DFT results

| crystal | space group | case | functional | remark | result |
|---|---|---|---|---|---|
| NbCoIrZn | F-43m | - | r²SCAN with spin–orbit coupling | - | magnetocrystalline anisotropy constant -0.45 MJ/m³; anisotropy energy E_ani -0.16 meV per magnetic atom |
| Ca2Mg3Ir2 | C2/m, no. 12 | - | r2SCAN | - | size of the Ir NMR quadrupolar coupling C_Q 290 MHz; Ir NQR frequency ν_NQR (highest line) 165 MHz |
| TiSn2O4 | P42/mbc, no. 135 | chlorine replacing oxygen, Wyckoff position 8h (0.1, 0.62, 0), at the chemical potential limit most favourable to the defect | r²SCAN with HSE06 band edges | further charges may be stable | defect formation energy of the +1 charge state for E_F at the valence band edge 0.13 eV |
| ZrO2 | P42/nmc, no. 137 | manganese replacing zirconium | r²SCAN with HSE06 band edges | - | full width at half maximum of the emission band at 300 K for hole capture at charge -2 0.66 eV |
| cubic double perovskite Sr2AlNbO6 | - | temperature: 600 K | r2SCAN | - | phonon frequency at 50% of cumulative κ_lat (grain size 100 nm) 171 cm-1; phonon frequency at 90% of cumulative κ_lat (grain size 100 nm) 405 cm-1 |
| SnGeTe2 | Pnma, no. 62 | - | HSE06 with spin–orbit coupling | - | Seebeck tensor component S_cc at 300 K without doping -335 uV/K; Seebeck tensor component S_cc at 600 K without doping -214 uV/K; Seebeck tensor component S_cc at 900 K without doping -197 uV/K |
| CaBi2Te4 | R-3m, no. 166 | holes in the valence band | r²SCAN with spin–orbit coupling | The undoped crystal's own electrons and holes change the coefficient by 10 μV/K or more up to 10¹⁸ per cm³ at 300 K, up to 10¹⁹ at 600 K and up to 10²⁰ at 900 K, and the second set's often at heavier doping and lower temperature too. Those values, of which some even have their sign reversed, hang on the gap, and on giving electrons and holes the same relaxation time. r2SCAN usually makes a gap too narrow. HSE06 gives these bands a gap of 0.16 eV | peak τ-scaled power factor σS²/τ at 900 K 13 ×10¹⁰ W/(m K² s) |
| BaNiN3 | C2/m, no. 12 | free carriers (electrons) | HSE06 with spin–orbit coupling | - | Seebeck coefficient α for a doping density of 1e+18/cm³ at 300 K -665 uV/K; Seebeck coefficient α for a doping density of 1e+19/cm³ at 300 K -467 uV/K; Seebeck coefficient α for a doping density of 1e+20/cm³ at 300 K -273 uV/K; Seebeck coefficient α for a doping density of 1e+21/cm³ at 300 K -103 uV/K |
| K2NaHgCl5 | Cmc21, no. 36 | - | r²SCAN+rVV10 | - | size of the Hg NMR quadrupolar coupling C_Q 142 MHz; Hg NQR frequency ν_NQR (highest line) 75.2 MHz |
| BaRhAsO6 | P312, no. 149 | - | r2SCAN | - | root-mean-square displacement of Ba along one axis at 0 K 0.039 angstrom; root-mean-square displacement of Rh along one axis at 0 K 0.031 angstrom; root-mean-square displacement of As along one axis at 0 K 0.035 angstrom; root-mean-square displacement of O along one axis at 0 K 0.056 angstrom |
| Y6Au2S | P21/c, no. 14 | Mössbauer hyperfine parameters of 197Au | r2SCAN | - | Au quadrupole splitting 2.80 mm/s; V_zz at the Au nucleus 24.3 ×10²¹ V/m²; EFG asymmetry parameter η at the Au site 0.73 |
| TlPrTe2 | R-3m, no. 166 | holes in the valence band | HSE06 | - | peak τ-scaled power factor σS²/τ at 900 K under the constraint abs(S) ≥ 100 μV K⁻¹ 9.7 ×10¹⁰ W/(m K² s) |
| Mn3Rh2Pt | P-3m1 | - | r²SCAN with spin–orbit coupling | - | magnetocrystalline anisotropy constant -2.09 MJ/m³; anisotropy energy E_ani -0.37 meV per magnetic atom |
| K4Ru2H7P4O18 | P21/c, no. 14 | - | r²SCAN shifted to the HSE06 gap | - | static index of refraction (electronic only) 1.75; electronic dielectric constant 3.06; refractive index at 589 nm 1.10; long-wavelength birefringence 0.233; birefringence value (Δn) at λ = 589 nm 1.691; E_onset (direct absorption, α = 1/μm) 1.96 eV |
| SnO(SO4) | C2/c, no. 15 | temperature: 300 K | r2SCAN | - | median group velocity of heat-carrying phonons along the direction of highest thermal conductivity 2.5 km s⁻¹; median lifetime of the phonons responsible for heat conduction along the easiest heat-flow direction 4.5 ps |
| Th3Ir2Ge4 | C2/m | - | r2SCAN | - | V_zz at the Ir nucleus 33.4 ×10²¹ V/m²; EFG asymmetry parameter η at the Ir site 0.34; size of the Ir NMR quadrupolar coupling C_Q 659 MHz; Ir NQR frequency ν_NQR (highest line) 336 MHz |
| RbKPdH2 | I4mm, no. 107 | - | r²SCAN shifted to the HSE06 gap | - | optical absorption coefficient for vertical transitions at a wavelength of 589 nm 8.9 per μm |
| ZnO | P3m1, no. 156 | - | r²SCAN with spin–orbit coupling | The undoped crystal's own electrons and holes change the coefficient by 10 μV/K or more up to 10¹⁸ per cm³ at 900 K, and the second set's often at heavier doping and lower temperature too. Those values hang on the gap, and on giving electrons and holes the same relaxation time. r2SCAN usually makes a gap too narrow. HSE06 gives these bands a gap of 2.44 eV | intrinsic electrical conductivity divided by the relaxation time at 600 K 0.00010 ×10¹⁸ per Ω m s |
| Mg4NiAu2 | R-3m, no. 166 | - | r2SCAN | - | size of the Au NMR quadrupolar coupling C_Q 35.5 MHz; Au NQR frequency ν_NQR (highest line) 17.8 MHz |
| Y2Au2Pb | P42/mnm, no. 136 | Mössbauer hyperfine parameters of 197Au | r2SCAN | - | Au quadrupole splitting 1.28 mm/s; V_zz at the Au nucleus 11.0 ×10²¹ V/m²; EFG asymmetry parameter η at the Au site 0.79 |
| Fd-3m ZnGa2O4(100) on Fm-3m AgCl(100) | - | - | r²SCAN+rVV10 | - | work per unit area to separate the interface into two free surfaces 0.82 J/m2; interface dipole (ID) -0.39 eV |
| KTlHgSnTe4 | I222, no. 23 | - | r²SCAN+rVV10 | - | root-mean-square displacement of K along one axis at 298 K 0.154 angstrom; root-mean-square displacement of Tl along one axis at 298 K 0.201 angstrom; root-mean-square displacement of Hg along one axis at 298 K 0.170 angstrom; root-mean-square displacement of Sn along one axis at 298 K 0.122 angstrom; root-mean-square displacement of Te along one axis at 298 K 0.129 angstrom |
| AsP3 | Pm, no. 6 | - | r²SCAN+rVV10 | - | root-mean-square displacement of As along one axis at 298 K 0.086 angstrom; root-mean-square displacement of P along one axis at 298 K 0.093 angstrom |
| Ag3MnBr2Cl6 | P-1, no. 2 | - | r²SCAN+U+rVV10 | - | Cl 3p PDOS per atom integrated over occupied states 5.5; DOS-weighted average of E − E_F over occupied Cl 3p states -2.87 eV |